DFT results

r2SCAN+D4 predicts that Au5Ag6Zn(001) (#71) (18.1 Å thick film) (remark: doubtful) has a density of states within about 0.2 eV of the Fermi level of 0.285 states/eV per atom.

r²SCAN predicts that PdCuIn4 (I422) has a calculated band gap of 0.00 eV.

PBEsol predicts that Sr2Ag2In(010) (#15) (12.2 Å thick film) has a mean distance to the nearest neighbour of 2.968 Å, a distance between the film's outermost nuclei of 10.85 Å and a shortest distance between two atoms of 2.736 Å.

HSE06 gives ScGaO3 (P63cm) a volume of 10.9 Å³/atom.

PET-MAD-S 1.6 (machine-learned potential) gives Au7CdAg2 (#12) a shear modulus (Hill average) of 22.99 GPa, a Young's modulus (Hill average) of 64.34 GPa, a highest zone-centre vibration of the computed cell of 139.9 cm⁻¹, an energy of mixing from Au7Ag3 and Au7Cd3 in the C2/m structure of -11.78 meV/atom, a Poisson's ratio (Hill average) of 0.399 and a longitudinal speed of sound in a polycrystal of 2.942 km/s.

r²SCAN gives BaAg2In2(100) (#129) (7.2 Å thick film) (remark: doubtful: the cells may differ in a second way, such as a distortion that only some of them made, so their differences needn't come from the stated change) a surface energy of 0.68 J/m2.

r²SCAN gives BaLaMg5Si3 (#44) a mean distance from Ba to its 12 nearest neighbours of 3.493 Å.

vdW-DF-cx predicts that a sheet of Ga2TeSe has an ionization energy of 5.36 eV.

PET-MAD-S 1.6 (machine-learned potential) gives SrCaCr2O8(100) (#119) (7.4 Å thick film) a surface energy of 0.35 J/m2.

SevenNet-l3i5+D3(BJ) (machine-learned potential) gives cesium auride oxide (#194) an elastic constant C11 of 19.39 GPa, an elastic constant C12 of 7.52 GPa, an elastic constant C13 of 4.96 GPa, an elastic constant C33 of 20.00 GPa and an elastic constant C44 of -2.05 GPa.

PET-OMAD-S (machine-learned potential) gives Sb substituting for As in Cu3AsS2Se2 (Fmm2) (1 in 4) a substitution energy of -0.15 eV.

BEEF-vdW gives Al substituting for Zn in MnNi3Zn2 (P4/mmm) (1 in 8) a density of states within about 0.4 eV of the Fermi level of 0.543 states/eV per atom, a spin polarisation near the Fermi level of -14.68 %, a net spin moment of the cell of 17.93 μB and a largest spin moment on one atom of 3.491 μB.

MACE-MPA-0 (machine-learned potential) gives a neutral Nb antisite on the Pb site (NbPb) in Pb2HfNbO6 (#107) (30-atom simulation cell, with respect to the elemental phases) a defect formation energy of 0.37 eV.

PBEsol predicts that Y2Co2In (#15) has a bulk modulus of 96 GPa.

PBEsol gives H substituting for O (4-fold site) in YVO3 (Pnma) (1 in 24) a substitution energy of 4.74 eV.

N12 predicts that PdSn(10-10) (#194) (3.5 Å thick film) (remark: doubtful: it includes the strain energy of another functional's geometry) has a surface energy of 0.88 J/m2.

PET-OMAD-S (machine-learned potential) predicts that a neutral Al vacancy (site 1 of 5) in InAl5P4Sb2 (P3m1) (48-atom cell, from the pure elements) has a defect formation energy of 3.54 eV.

PBEsol predicts that MgScGa (#194) has a lowest optical phonon at the zone centre (negative if imaginary) of 97.74 cm⁻¹.

r²SCAN gives Cu2GeSeTe2(100) (#44) (8.5 Å thick film) a surface energy of 0.36 J/m2.

PET-OMat-S (machine-learned potential) gives Sr4Ca4MgAg3 (#1) a bulk modulus of 21 GPa.

r²SCAN predicts that Ti3Mn8Al (P3m1) has a lattice constant a of 4.678 Å and a lattice constant c of 7.725 Å.

HSE06 predicts that NbRu5Si4(101) (#123) (8.6 Å thick film) (remark: doubtful: it includes the strain energy of another functional's geometry) has a surface energy of 2.88 J/m2.

PBEsol predicts that a neutral Zn vacancy defect (VZn) in MgCdZnSe3 (#156) (54-atom simulation cell, with respect to the elemental phases) (remark: doubtful) has a defect formation energy of 3.28 eV.

HISS gives Ba2CN2I2(010) (#12) (4.7 Å thick film) a calculated smallest direct gap of 4.695 eV.

LDA predicts that B4NP2As (#8) has a density of states within about 0.4 eV of the Fermi level of 0.055 states/eV per atom.

HSE12s+SOC predicts that a two-dimensional structure of FeC6Sn2N6 (#147) (layer number N = 1) (remark: doubtful: the result may have an error that comes from the set-up or the analysis) has a mean electron mass of 5.93 m_e.

HSE06 gives a neutral O vacancy in SrScPO (Pmc21) (32-atom cell) a calculated gap between filled and empty levels of 1.235 eV.

PBEsol predicts that a neutral Au vacancy defect (VAu) (site 3 of 6) in SrAu10Zn2 (#2) (26-atom simulation cell) has a density of states within about 0.4 eV of the Fermi level of 0.305 states/eV per atom.

SOGGA11-X predicts that CaCuTeF (P4/nmm) has a calculated band gap of 4.38 eV.

TPSS gives a neutral Zr vacancy in Hf6Zr2N (Fm-3m) (36-atom cell, from the pure elements) (remark: doubtful: it includes the strain energy of another functional's geometry) a defect formation energy of 2.99 eV.

r²SCAN predicts that a neutral Mn vacancy in MnPt4Pd3 (I4/mmm) (32-atom cell, from the pure elements) has a defect formation energy of 2.98 eV.

r2SCAN+D3(BJ) predicts that a neutral Te vacancy (next to 2 Hf and 1 Ta) in Hf2TaSe3Te3 (Cm) (27-atom cell) has a density of states within about 0.4 eV of the Fermi level of 0.445 states/eV per atom.